First-principles data

diffusion of cobalt atoms along the Σ9 coincidence-site-lattice symmetric tilt boundary (221)[1-10] in fcc copper; r2SCAN meta-GGA (remark: this method missed its lab check); energy of the segregated solute minus that at its most stable site in bulk Cu 0.00 eV